Simulation summary

monoclinic In₂O₄₀Sn₁₉Sr₁₉ [C2, No. 5]
functional: HSE06+D3
enthalpy of formation: -2.01 eV/atom

monoclinic F₇HfNi [P2₁, No. 4]
functional: r2SCAN+rVV10
remark: the magnetic order is undecided
magnetic moment: 0.33 Bohr magnetons per atom

orthorhombic BaLi₂P₂Sr [Pnnm, No. 58]
functional: HSE06 hybrid DFT
calculated band gap: 1.88 eV

tetragonal AlGdIn₁₄Sb₃₂Sn₈Zn₈ [P4̄, No. 81]
functional: r2SCAN+rVV10
enthalpy of formation: -0.14 eV/atom

HfGe8Si7 [F-43m]
functional: r2SCAN meta-GGA
magnetic moment: 0.00 Bohr magnetons per atom

tetragonal MgS₅Zn₄ [I4̄m2, No. 119]
functional: r2SCAN meta-GGA
bulk elastic modulus: 74 GPa

cubic BCsI₄(100) slab [F4̄3m, No. 216]
functional: band alignment in G0W0 (on r2SCAN's bands)
remark: the crystal distorts in a learned potential
ionisation potential of the most stable crystal face from one-shot GW: 8.03 eV
G0W0 electron affinity of the most stable surface: 3.46 eV

Ca2Al2SiO7 [P212121]
functional: r2SCAN+U ΔSCF, scaled to measurement
estimated lowest 4f→5d absorption energy of Ce³⁺: 3.48 eV

trigonal GeO₆Pb₂ [P321, No. 150]
functional: r2SCAN meta-GGA
shear modulus: 68 GPa
E-modulus: 178 GPa

trigonal CuIrLiZn₃ [P3m1, No. 156]
functional: r2SCAN meta-GGA
shear modulus: 41 GPa
E-modulus: 110 GPa

RhPbBi [Fmmm], (100) surface
functional: r2SCAN meta-GGA
surface energy per unit area: 0.29 J m-2

monoclinic O₁₂Si₃V₂Y₂ [C2/c, No. 15]
functional: r2SCAN+U+rVV10
enthalpy of formation: -3.13 eV/atom